Computed values

* Co2ZrSb (space group P6_3/mmc, hexagonal): hybrid DFT (HSE06) theoretical band gap 0.0 eV
* ordered Mg0.2Cd0.4Zn0.4O (space group P1, triclinic), P1 ordering: r²SCAN0 theoretical band gap 2.9 eV
* Ga2Al2BP5 (space group R3m, rhombohedral), R3m ordered phase, 14% dissimilar pairs: GW (G0W0 from r²SCAN) theoretical band gap 1.7 eV
* GaIn2As3 (space group C2/m, monoclinic), +1% (001) biaxial strain: DFT (PBEsol) theoretical band gap 0.0 eV